Computed values

Al2 Na2 S1 Te3 (C2) by r2SCAN+rVV10 -> formation energy from the elements -0.9 eV per atom
ZrNb5Ru6 (P2/m) by r2SCAN meta-GGA -> formation energy from the elements -0.3 eV per atom
Y-Pt-Zn-Al compound Y2Pt4ZnAl3 (P-4m2) by r2SCAN meta-GGA -> formation energy from the elements -1.1 eV per atom
La3MgNi8 (R3m) by r2SCAN meta-GGA -> formation energy from the elements -0.3 eV per atom
Ca2 O6 Sb1 Sr1 (P1) by r2SCAN meta-GGA -> formation energy from the elements -2.5 eV per atom
Sc-Pd-Sn compound Sc2Pd4Sn3 (P-3m1) by r2SCAN meta-GGA -> formation energy from the elements -0.7 eV per atom
tantalum niobium telluride Ta2NbTe6 (C2/m) by r2SCAN+rVV10 -> formation energy from the elements -0.5 eV per atom
Ba2Pt4CuGa3 (P-4m2) by r2SCAN meta-GGA -> formation energy from the elements -0.8 eV per atom